{"compound": "Ga3AsP2", "space_group": "P6_3mc, hexagonal", "method": "r2SCAN", "calculated energy band gap [eV]": 1.51}
{"compound": "Sr3Ca2YAlSn5O18", "space_group": "P3, trigonal", "method": "HSE06", "calculated energy band gap [eV]": 4.39}
{"compound": "Na5(CN2)2(N3)", "space_group": "I4/mmm, tetragonal", "method": "HSE06", "calculated energy band gap [eV]": 4.03}
{"compound": "Cs5As6I", "space_group": "P-6m2, hexagonal", "method": "HSE06", "calculated energy band gap [eV]": 0.44}
{"compound": "TaPdPt2", "space_group": "P2_1/m, monoclinic", "method": "r2SCAN", "calculated energy band gap [eV]": 0.00}
{"compound": "Na3Te2Br", "space_group": "R-3c", "method": "HSE06", "calculated energy band gap [eV]": 1.95}
{"compound": "NaRhGeO4", "space_group": "Pmmn", "method": "r2SCAN", "calculated energy band gap [eV]": 1.97}
{"compound": "LiGe", "space_group": "P2/m, monoclinic", "method": "r2SCAN", "calculated energy band gap [eV]": 0.00}
{"compound": "TlCuCd2As2Se6", "space_group": "I-42m, tetragonal", "method": "HSE06", "calculated energy band gap [eV]": 1.73}
{"compound": "NH4In4IBr4", "space_group": "Cm", "method": "DD-RSH-CAM with spin-orbit coupling", "calculated energy band gap [eV]": 2.26}
{"compound": "V2I5Br", "space_group": "Pmmn, orthorhombic", "method": "HSE06", "calculated energy band gap [eV]": 1.10}
{"compound": "RbNaAl2(CN2)4", "space_group": "P2_12_12, orthorhombic", "method": "r2SCANh", "calculated energy band gap [eV]": 4.51}